Calculated properties

SnMg2PbAg4S8 (space group P-4), (120) surface plane
functional: r2SCAN+rVV10
surface energy: 0.7 J/m2

Ta3TiSi2 (space group Cmmm), (113) surface plane
functional: PBEsol
surface energy: 2.7 J/m2

AgTe3 (space group Im-3m), (321) surface plane
functional: r2SCAN+rVV10
surface energy: 0.4 J/m2

IrZrLiSi (space group F-43m), (331) surface plane
functional: PBEsol
remark: may be polar
surface energy: 1.9 J/m2

ordered In0.2Ga0.8Sb (space group Imm2), (100) surface plane
functional: r2SCAN
surface energy: 0.5 J/m2

SnHg7As4I6 (space group P213), (111) surface plane
functional: r2SCAN+rVV10
remark: may be polar
surface energy: 0.5 J/m2

Sn3Pt2Mg (space group P42/mcm), (212) surface plane
functional: r2SCAN
surface energy: 0.8 J/m2

LiHg2InTe4 (space group I-42m), (102) surface
functional: r2SCAN+rVV10
surface energy: 0.3 J/m2